DFT results

## monoclinic BaSrBi2Sb2 (space group Cm, no. 8)
DFT-PBE results
density of states within about 0.2 eV of the Fermi level: 0.506 states/eV per atom

## orthorhombic RhPtPb4 (space group Cmme, no. 67), uniaxially strained by +2% along [100]
DFT (r2SCAN) results
remark: doubtful
density of states within about 0.4 eV of the Fermi level: 0.486 states/eV per atom